Computed values

## monoclinic IrPdGe (Pm)
DFT-PBEsol results
mean distance from Ir to its 4 nearest neighbours: 2.507 Å